With r²SCAN + SOC, we obtain for free holes in Zn(OTf)2 (ZnC$_{2}$S$_{2}$O$_{6}$F$_{6}$) (R$\bar{3}$) a Seebeck coefficient at 900 K and a carrier concentration of 1e+18 cm⁻³ of 811 μV/K, a Seebeck coefficient at 900 K and a carrier concentration of 1e+19 cm⁻³ of 612 μV/K, a Seebeck coefficient at 900 K and a carrier concentration of 1e+20 cm⁻³ of 414 μV/K and a Seebeck coefficient at 900 K and a carrier concentration of 1e+21 cm⁻³ of 213 μV/K.
With HSE06 + SOC, we obtain for negative charge carriers (e⁻) in AuSiP (R3m) a Seebeck coefficient at 900 K and a carrier concentration of 1e+18 cm⁻³ of -555 μV/K, a Seebeck coefficient at 900 K and a carrier concentration of 1e+19 cm⁻³ of -361 μV/K and a Seebeck coefficient at 900 K and a carrier concentration of 1e+20 cm⁻³ of -182 μV/K.